[Boltzmann equation in r2SCAN, with Cd's mass set to 200.6] MgCdSi2P4 in I-4, tetragonal, temperature: 300, mass of: Cd, mass: 200.6: r2SCAN Boltzmann-transport lattice thermal conductivity κ_lat at 300 K, averaged over x, y and z, with the mass of one element artificially changed = 11.79 W/mK, r2SCAN Boltzmann-transport lattice thermal conductivity κ_l along the best-conducting direction at 300 K after mass substitution on one element = 12.22 W/mK, smallest principal component of the lattice thermal conductivity tensor at 300 K from the Boltzmann transport equation with r²SCAN and a modified mass for one element = 10.92 W/mK, κ_lat anisotropy ratio (max/min) at 300 K from the r2SCAN phonon BTE with mass substitution on a single element = 1.12, κ_lat (avg., isotopically pure, 300 K, r2SCAN-BTE, mass of one element modified) = 12.19 W/mK, mean relative phonon linewidth at 300 K (BTE, r2SCAN, one element's mass changed) = 0.77 %
[Boltzmann equation in r2SCAN, with Cd's mass set to 24.3] Cd2Si2AsP3 in C2, monoclinic, temperature: 300, mass of: Cd, mass: 24.3: r2SCAN Boltzmann-transport lattice thermal conductivity κ_lat at 300 K, averaged over x, y and z, with the mass of one element artificially changed = 17.70 W/mK, r2SCAN Boltzmann-transport lattice thermal conductivity κ_l along the best-conducting direction at 300 K after mass substitution on one element = 19.21 W/mK, smallest principal component of the lattice thermal conductivity tensor at 300 K from the Boltzmann transport equation with r²SCAN and a modified mass for one element = 16.76 W/mK, κ_lat anisotropy ratio (max/min) at 300 K from the r2SCAN phonon BTE with mass substitution on a single element = 1.15, κ_lat (avg., isotopically pure, 300 K, r2SCAN-BTE, mass of one element modified) = 17.82 W/mK, mean relative phonon linewidth at 300 K (BTE, r2SCAN, one element's mass changed) = 0.75 %
[Boltzmann equation in r2SCAN, with Se's mass set to 32] Y2SnSe in I41/amd, tetragonal, temperature: 300, mass of: Se, mass: 32.0 (remark: without scattering by electrons; metallic, and in good metals electrons carry most of the heat; the lattice part leaves out scattering by electrons, so may be too high): r2SCAN Boltzmann-transport lattice thermal conductivity κ_lat at 300 K, averaged over x, y and z, with the mass of one element artificially changed = 11.08 W/mK, r2SCAN Boltzmann-transport lattice thermal conductivity κ_l along the best-conducting direction at 300 K after mass substitution on one element = 12.64 W/mK, smallest principal component of the lattice thermal conductivity tensor at 300 K from the Boltzmann transport equation with r²SCAN and a modified mass for one element = 7.96 W/mK, κ_lat anisotropy ratio (max/min) at 300 K from the r2SCAN phonon BTE with mass substitution on a single element = 1.59, κ_lat (avg., isotopically pure, 300 K, r2SCAN-BTE, mass of one element modified) = 11.34 W/mK, r2SCAN phonon thermal conductivity in the a direction at 300 K from Boltzmann transport theory with one element's mass artificially altered = 12.64 W/mK
[Boltzmann equation in r2SCAN, with Al's mass set to 87.6] Al2Ge2O7 in C2/c, temperature: 300, mass of: Al, mass: 87.6: r2SCAN Boltzmann-transport lattice thermal conductivity κ_lat at 300 K, averaged over x, y and z, with the mass of one element artificially changed = 11.67 W/mK, r2SCAN Boltzmann-transport lattice thermal conductivity κ_l along the best-conducting direction at 300 K after mass substitution on one element = 12.12 W/mK, smallest principal component of the lattice thermal conductivity tensor at 300 K from the Boltzmann transport equation with r²SCAN and a modified mass for one element = 10.98 W/mK, κ_lat anisotropy ratio (max/min) at 300 K from the r2SCAN phonon BTE with mass substitution on a single element = 1.10, κ_lat (avg., isotopically pure, 300 K, r2SCAN-BTE, mass of one element modified) = 11.75 W/mK, mean relative phonon linewidth at 300 K (BTE, r2SCAN, one element's mass changed) = 1.38 %
[Boltzmann equation in r2SCAN, with Pt's mass set to 68] Sr4PtO6 in R-3c, rhombohedral, temperature: 300, mass of: Pt, mass: 68.0: r2SCAN Boltzmann-transport lattice thermal conductivity κ_lat at 300 K, averaged over x, y and z, with the mass of one element artificially changed = 3.67 W/mK, r2SCAN Boltzmann-transport lattice thermal conductivity κ_l along the best-conducting direction at 300 K after mass substitution on one element = 4.30 W/mK, smallest principal component of the lattice thermal conductivity tensor at 300 K from the Boltzmann transport equation with r²SCAN and a modified mass for one element = 3.36 W/mK, κ_lat anisotropy ratio (max/min) at 300 K from the r2SCAN phonon BTE with mass substitution on a single element = 1.28, κ_lat (avg., isotopically pure, 300 K, r2SCAN-BTE, mass of one element modified) = 3.68 W/mK, mean relative phonon linewidth at 300 K (BTE, r2SCAN, one element's mass changed) = 1.84 %
[Boltzmann equation in r2SCAN, with Al's mass set to 69.7] AlSiO3 in P-31m, trigonal, temperature: 300, grain: 20, mass of: Al, mass: 69.7: r2SCAN Boltzmann-transport lattice thermal conductivity κ_lat at 300 K, averaged over x, y and z, with the mass of one element artificially changed = 45.79 W/mK, r2SCAN Boltzmann-transport lattice thermal conductivity κ_l along the best-conducting direction at 300 K after mass substitution on one element = 47.87 W/mK, smallest principal component of the lattice thermal conductivity tensor at 300 K from the Boltzmann transport equation with r²SCAN and a modified mass for one element = 41.61 W/mK, κ_lat anisotropy ratio (max/min) at 300 K from the r2SCAN phonon BTE with mass substitution on a single element = 1.15, κ_lat (avg., isotopically pure, 300 K, r2SCAN-BTE, mass of one element modified) = 45.90 W/mK, mean relative phonon linewidth at 300 K (BTE, r2SCAN, one element's mass changed) = 0.80 %
[Boltzmann equation in r2SCAN, with W's mass set to 32.1] calcium tungsten oxide in I41/a, tetragonal, temperature: 300, mass of: W, mass: 32.1: r2SCAN Boltzmann-transport lattice thermal conductivity κ_lat at 300 K, averaged over x, y and z, with the mass of one element artificially changed = 3.95 W/mK, r2SCAN Boltzmann-transport lattice thermal conductivity κ_l along the best-conducting direction at 300 K after mass substitution on one element = 4.07 W/mK, smallest principal component of the lattice thermal conductivity tensor at 300 K from the Boltzmann transport equation with r²SCAN and a modified mass for one element = 3.71 W/mK, κ_lat anisotropy ratio (max/min) at 300 K from the r2SCAN phonon BTE with mass substitution on a single element = 1.09, κ_lat (avg., isotopically pure, 300 K, r2SCAN-BTE, mass of one element modified) = 3.97 W/mK, mean relative phonon linewidth at 300 K (BTE, r2SCAN, one element's mass changed) = 2.55 %
[Boltzmann equation in r2SCAN+D4, with Al's mass set to 69.7] aluminium monoselenide in R3m, rhombohedral, temperature: 300, mass of: Al, mass: 69.7: r2SCAN Boltzmann-transport lattice thermal conductivity κ_lat at 300 K, averaged over x, y and z, with the mass of one element artificially changed = 18.87 W/mK, r2SCAN Boltzmann-transport lattice thermal conductivity κ_l along the best-conducting direction at 300 K after mass substitution on one element = 27.53 W/mK, smallest principal component of the lattice thermal conductivity tensor at 300 K from the Boltzmann transport equation with r²SCAN and a modified mass for one element = 1.55 W/mK, κ_lat anisotropy ratio (max/min) at 300 K from the r2SCAN phonon BTE with mass substitution on a single element = 17.80, κ_lat (avg., isotopically pure, 300 K, r2SCAN-BTE, mass of one element modified) = 19.65 W/mK, mean relative phonon linewidth at 300 K (BTE, r2SCAN, one element's mass changed) = 0.66 %
[Boltzmann equation in r2SCAN+rVV10, with Ag's mass set to 300] Ag2CuTaTe4 in P-42m, tetragonal, temperature: 300, mass of: Ag, mass: 300.0: r2SCAN Boltzmann-transport lattice thermal conductivity κ_lat at 300 K, averaged over x, y and z, with the mass of one element artificially changed = 2.31 W/mK, r2SCAN Boltzmann-transport lattice thermal conductivity κ_l along the best-conducting direction at 300 K after mass substitution on one element = 2.47 W/mK, smallest principal component of the lattice thermal conductivity tensor at 300 K from the Boltzmann transport equation with r²SCAN and a modified mass for one element = 2.23 W/mK, κ_lat anisotropy ratio (max/min) at 300 K from the r2SCAN phonon BTE with mass substitution on a single element = 1.11, κ_lat (avg., isotopically pure, 300 K, r2SCAN-BTE, mass of one element modified) = 2.32 W/mK, mean relative phonon linewidth at 300 K (BTE, r2SCAN, one element's mass changed) = 2.09 %
[Boltzmann equation in r2SCAN, with Se's mass set to 32.1] Be5Te3Se2 in C2, monoclinic, temperature: 300, mass of: Se, mass: 32.1: r2SCAN Boltzmann-transport lattice thermal conductivity κ_lat at 300 K, averaged over x, y and z, with the mass of one element artificially changed = 29.11 W/mK, r2SCAN Boltzmann-transport lattice thermal conductivity κ_l along the best-conducting direction at 300 K after mass substitution on one element = 31.65 W/mK, smallest principal component of the lattice thermal conductivity tensor at 300 K from the Boltzmann transport equation with r²SCAN and a modified mass for one element = 27.72 W/mK, κ_lat anisotropy ratio (max/min) at 300 K from the r2SCAN phonon BTE with mass substitution on a single element = 1.14, κ_lat (avg., isotopically pure, 300 K, r2SCAN-BTE, mass of one element modified) = 33.72 W/mK, mean relative phonon linewidth at 300 K (BTE, r2SCAN, one element's mass changed) = 0.37 %
[Boltzmann equation in r2SCAN, with Pb's mass set to 118.7] Be2PbSiAs4 in I-4, tetragonal, temperature: 300, mass of: Pb, mass: 118.7 (remark: without scattering by electrons): r2SCAN Boltzmann-transport lattice thermal conductivity κ_lat at 300 K, averaged over x, y and z, with the mass of one element artificially changed = 26.69 W/mK, r2SCAN Boltzmann-transport lattice thermal conductivity κ_l along the best-conducting direction at 300 K after mass substitution on one element = 28.54 W/mK, smallest principal component of the lattice thermal conductivity tensor at 300 K from the Boltzmann transport equation with r²SCAN and a modified mass for one element = 22.98 W/mK, κ_lat anisotropy ratio (max/min) at 300 K from the r2SCAN phonon BTE with mass substitution on a single element = 1.24, κ_lat (avg., isotopically pure, 300 K, r2SCAN-BTE, mass of one element modified) = 26.79 W/mK, r2SCAN phonon thermal conductivity in the a direction at 300 K from Boltzmann transport theory with one element's mass artificially altered = 28.54 W/mK
[Boltzmann equation in r2SCAN, with As's mass set to 50.9] scheelite-type YAsO4 in I41/a, temperature: 300, grain: 20, mass of: As, mass: 50.9: r2SCAN Boltzmann-transport lattice thermal conductivity κ_lat at 300 K, averaged over x, y and z, with the mass of one element artificially changed = 10.87 W/mK, r2SCAN Boltzmann-transport lattice thermal conductivity κ_l along the best-conducting direction at 300 K after mass substitution on one element = 11.99 W/mK, smallest principal component of the lattice thermal conductivity tensor at 300 K from the Boltzmann transport equation with r²SCAN and a modified mass for one element = 8.63 W/mK, κ_lat anisotropy ratio (max/min) at 300 K from the r2SCAN phonon BTE with mass substitution on a single element = 1.39, κ_lat (avg., isotopically pure, 300 K, r2SCAN-BTE, mass of one element modified) = 10.88 W/mK, mean relative phonon linewidth at 300 K (BTE, r2SCAN, one element's mass changed) = 1.05 %
[Boltzmann equation in r2SCAN+rVV10, with Ge's mass set to 118.7] GeS2 in R-3m, temperature: 300, mass of: Ge, mass: 118.7: r2SCAN Boltzmann-transport lattice thermal conductivity κ_lat at 300 K, averaged over x, y and z, with the mass of one element artificially changed = 7.18 W/mK, κ_lat (avg., isotopically pure, 300 K, r2SCAN-BTE, mass of one element modified) = 7.32 W/mK, mean relative phonon linewidth at 300 K (BTE, r2SCAN, one element's mass changed) = 2.87 %, share of κ_lat due to interband phonon tunnelling at 300 K (r2SCAN, Boltzmann equation, mass substitution on one element) = 2.09 %, four-phonon scattering fraction for heat-carrying modes at 300 K from the Boltzmann transport equation with r2SCAN and an altered atomic mass for one element = 4.2 %, Λ_50 at 300 K (phonon BTE, r2SCAN, mass of one element changed) = 52.6 nm
[Boltzmann equation in r2SCAN, with Ba's mass set to 87.6] Ba3Ga3TaSi2O14 in P321, temperature: 300, mass of: Ba, mass: 87.6: r2SCAN Boltzmann-transport lattice thermal conductivity κ_lat at 300 K, averaged over x, y and z, with the mass of one element artificially changed = 2.85 W/mK, r2SCAN Boltzmann-transport lattice thermal conductivity κ_l along the best-conducting direction at 300 K after mass substitution on one element = 3.67 W/mK, smallest principal component of the lattice thermal conductivity tensor at 300 K from the Boltzmann transport equation with r²SCAN and a modified mass for one element = 2.44 W/mK, κ_lat anisotropy ratio (max/min) at 300 K from the r2SCAN phonon BTE with mass substitution on a single element = 1.50, κ_lat (avg., isotopically pure, 300 K, r2SCAN-BTE, mass of one element modified) = 2.86 W/mK, mean relative phonon linewidth at 300 K (BTE, r2SCAN, one element's mass changed) = 2.36 %
[Boltzmann equation in r2SCAN, with In's mass set to 69.7] ZnIn2SnP4 in I-42m, temperature: 300, mass of: In, mass: 69.7: r2SCAN Boltzmann-transport lattice thermal conductivity κ_lat at 300 K, averaged over x, y and z, with the mass of one element artificially changed = 38.47 W/mK, r2SCAN Boltzmann-transport lattice thermal conductivity κ_l along the best-conducting direction at 300 K after mass substitution on one element = 38.92 W/mK, smallest principal component of the lattice thermal conductivity tensor at 300 K from the Boltzmann transport equation with r²SCAN and a modified mass for one element = 38.24 W/mK, κ_lat anisotropy ratio (max/min) at 300 K from the r2SCAN phonon BTE with mass substitution on a single element = 1.02, κ_lat (avg., isotopically pure, 300 K, r2SCAN-BTE, mass of one element modified) = 41.86 W/mK, mean relative phonon linewidth at 300 K (BTE, r2SCAN, one element's mass changed) = 0.42 %
[Boltzmann equation in r2SCAN, with Pt's mass set to 118.7] Dy2Pt2O7 in Fd-3m, temperature: 300, mass of: Pt, mass: 118.7: r2SCAN Boltzmann-transport lattice thermal conductivity κ_lat at 300 K, averaged over x, y and z, with the mass of one element artificially changed = 14.19 W/mK, r2SCAN Boltzmann-transport lattice thermal conductivity κ_l along the best-conducting direction at 300 K after mass substitution on one element = 14.19 W/mK, smallest principal component of the lattice thermal conductivity tensor at 300 K from the Boltzmann transport equation with r²SCAN and a modified mass for one element = 14.19 W/mK, κ_lat anisotropy ratio (max/min) at 300 K from the r2SCAN phonon BTE with mass substitution on a single element = 1.00, κ_lat (avg., isotopically pure, 300 K, r2SCAN-BTE, mass of one element modified) = 14.24 W/mK, mean relative phonon linewidth at 300 K (BTE, r2SCAN, one element's mass changed) = 1.39 %